Calculated properties

Q: What does r²SCAN give for the Mg_Ga–Li_i complex in ZB GaAs (defect charge of 0)?
A: The average Bader charge of 2 As atoms 2.1 Å from the defect center is -1.08 e, the average Bader charge of 4 Ga atoms 3.3 Å from the defect center is 0.63 e, the average Bader charge of 2 As atoms 3.5 Å from the defect center is -0.95 e, the average Bader charge of 2 As atoms 3.6 Å from the defect center is -0.81 e, the Bader effective charge of an individual Ga atom at a distance of 4.4 Å from the defect center is 0.63 e and the average Bader charge of 3 Ga atoms 5.1 Å from the defect center is 0.67 e.